Simulation summary

| Compound | Symmetry | Functional | Result |
|---|---|---|---|
| orthorhombic GaLa2 | Immm | r2SCAN | EFG tensor eigenvalue Vzz for La 14.1 ×10²¹ V/m²; EFG asymmetry parameter η at the La site 0.41; magnitude of e²qQ/h at the La site 70.1 MHz; highest pure quadrupole resonance frequency of lanthanum 14.8 MHz; EFG tensor eigenvalue Vzz for Ga 5.38 ×10²¹ V/m²; EFG asymmetry parameter η at the Ga site 0.68 |
| monoclinic C14H14BrNO5 | P21 | r2SCAN+rVV10 | EFG tensor eigenvalue Vzz for N -3.19 ×10²¹ V/m²; EFG asymmetry parameter η at the N site 0.10; magnitude of e²qQ/h at the N site 1.57 MHz; highest pure quadrupole resonance frequency of nitrogen 1.22 MHz; EFG tensor eigenvalue Vzz for Br 74.2 ×10²¹ V/m²; EFG asymmetry parameter η at the Br site 0.05 |
| tetragonal Pt6VY | P4/mmm | r2SCAN | EFG tensor eigenvalue Vzz for Y 1.00 ×10²¹ V/m²; EFG asymmetry parameter η at the Y site 0.00; EFG tensor eigenvalue Vzz for V -3.39 ×10²¹ V/m²; EFG asymmetry parameter η at the V site 0.00; magnitude of e²qQ/h at the V site 4.26 MHz; highest pure quadrupole resonance frequency of vanadium 0.913 MHz |
| orthorhombic Cu3KF9 | Amm2 | r2SCAN | EFG tensor eigenvalue Vzz for K 0.73 ×10²¹ V/m²; EFG asymmetry parameter η at the K site 0.12; magnitude of e²qQ/h at the K site 1.06 MHz; highest pure quadrupole resonance frequency of potassium 0.530 MHz |
| orthorhombic PtIr2W2B5 | Imm2 | r2SCAN | EFG tensor eigenvalue Vzz for W 11.2 ×10²¹ V/m²; EFG asymmetry parameter η at the W site 0.30 |
| Y3Pt2AgIn3 | P-62m | r2SCAN | EFG tensor eigenvalue Vzz for Y 5.52 ×10²¹ V/m²; EFG asymmetry parameter η at the Y site 0.09; EFG tensor eigenvalue Vzz for Ag 5.67 ×10²¹ V/m²; EFG asymmetry parameter η at the Ag site 0.00; EFG tensor eigenvalue Vzz for In -10.3 ×10²¹ V/m²; EFG asymmetry parameter η at the In site 0.38 |
| La4BiTe3 | Cmmm | r2SCAN+rVV10 | EFG tensor eigenvalue Vzz for Bi -1.71 ×10²¹ V/m²; EFG asymmetry parameter η at the Bi site 0.23; magnitude of e²qQ/h at the Bi site 17.4 MHz; highest pure quadrupole resonance frequency of bismuth 2.89 MHz |
| tetragonal Bi2GdO4At | P4/mmm | r2SCAN | EFG tensor eigenvalue Vzz for Gd -4.43 ×10²¹ V/m²; EFG asymmetry parameter η at the Gd site 0.00; magnitude of e²qQ/h at the Gd site 136 MHz; highest pure quadrupole resonance frequency of gadolinium 68.0 MHz; EFG tensor eigenvalue Vzz for Bi -19.2 ×10²¹ V/m²; EFG asymmetry parameter η at the Bi site 0.00 |
| tetragonal Ag2Pt5Ni | I4/mmm | r2SCAN | EFG tensor eigenvalue Vzz for Ni 7.91 ×10²¹ V/m²; EFG asymmetry parameter η at the Ni site 0.00; magnitude of e²qQ/h at the Ni site 31.0 MHz; highest pure quadrupole resonance frequency of nickel 15.5 MHz; EFG tensor eigenvalue Vzz for Ag -2.79 ×10²¹ V/m²; EFG asymmetry parameter η at the Ag site 0.00 |
| triclinic C22H20F12HgN4P2 | P-1 | r2SCAN+rVV10 | EFG tensor eigenvalue Vzz for P -0.56 ×10²¹ V/m²; EFG asymmetry parameter η at the P site 0.85 |
| triclinic Sr2MgZn2Sn2P4O16 | P1 | r2SCAN | EFG tensor eigenvalue Vzz for Mg 1.80 ×10²¹ V/m²; EFG asymmetry parameter η at the Mg site 0.79; magnitude of e²qQ/h at the Mg site 8.66 MHz; highest pure quadrupole resonance frequency of magnesium 2.37 MHz |
| orthorhombic GaGeI | Cmcm | r2SCAN+rVV10 | EFG tensor eigenvalue Vzz for Ga -15.8 ×10²¹ V/m²; EFG asymmetry parameter η at the Ga site 0.40; magnitude of e²qQ/h at the Ga site 65.3 MHz; highest pure quadrupole resonance frequency of gallium 33.5 MHz; EFG tensor eigenvalue Vzz for Ge -2.78 ×10²¹ V/m²; EFG asymmetry parameter η at the Ge site 0.51 |